Simulation summary

CaBr2·6H2O in #150 / HSE06 / calculated energy band gap 5.37 eV